DFT results

We ran r2SCAN+D3(BJ) on triclinic As5P3O12 (P1, No. 1) (remark: doubtful: it includes the strain energy of another functional's geometry) and found that its ΔH_f is -1.46 eV atom⁻¹.

When L11 CuNi (R-3m, No. 166) (-1.2% biaxial strain in the (0001) plane) is calculated with EAM (force field), the V/N is 11.1 Å^3/atom.

As measured, Fe (Im-3m) has a bulk modulus of 168.3 GPa (isothermal). We ran PET-MAD-S 1.6 (machine-learned potential) on cubic Fe (Fm-3m, No. 225) and found that its incompressibility is 247 GPa.

When monoclinic SiS2 (P2_1/c, No. 14) (+1.5% biaxial strain in the (100) plane) is calculated with r2SCAN+rVV10, the E_strain is 2.057 meV atom⁻¹ and the mean in-plane stress (negative in compression) is 0.924 GPa.

We ran PBEsol on rhombohedral BiK2SbO6 (R3, No. 146) (-1.5% biaxial strain in the (10-10) plane) and found that its V/N is 16.2 Å^3/atom.

We ran LDA on rhombohedral Ga4Br7 (R-3m, No. 166) and found that its directionally averaged hole effective mass (harmonic mean) is 1.888 mₑ.

We ran r²SCAN on a sheet of HfZrN2Br2 (+6% uniaxial strain in its plane, at right angles to a shortest lattice vector) and found that its directionally averaged hole effective mass (harmonic mean) is 1.574 mₑ.

We ran LDA on MgZnSe2 (P3m1) and found that its directionally averaged hole effective mass (harmonic mean) is 0.393 mₑ.